Calculated properties

Compound	Space group	Theory	Result
Na2SeO4	#63	a calculation of effective masses (r2SCAN on HSE06's structure, without spin-orbit coupling)	holes' distance to the next band at their edge 0.34 eV
IrK3B	#129	r2SCAN meta-GGA	density 2.57 g/cm³; energy above competing phases 33 meV/atom; cohesive energy 3.31 eV/atom; states at Fermi level 0.46 per eV per atom